Simulation summary

With CCSD(T)//ωB97X-D3(BJ), we obtain for the gas-phase ion-pair formation e⁻ + SnH3(iPr) → SnH3⁻ + iPr⁺ + e⁻ (remark: not checked against measurements) a thermodynamic threshold (T = 0 K) of 8.17 eV.